## interstitial oxygen near the interface between amorphous HfO₂ and the underlying amorphous In₃GaZn₂O₈, 0.3 Å into the amorphous In₃GaZn₂O₈ layer from interface #2, charge-0 geometry bonded to 1 Hf + 1 In + 1 O, charge--2 geometry bonded to 2 Hf + 1 In
HSE06 results
remark: one site in one model; shallow levels aren't counted; its depth differs with its charge
stable charge state at the VBM of amorphous In₃GaZn₂O₈: 0.00 e
equilibrium charge state at EF = EC in a-In₃GaZn₂O₈: -2 e